CHNH* dissociation to HCN* + H* on the RhAl(110) surface exposing both Al and Rh | optB88-vdW//rev-vdW-DF2 (remark: not checked against measurements) | ΔE of reaction with adsorbates at infinite separation: 0.18 eV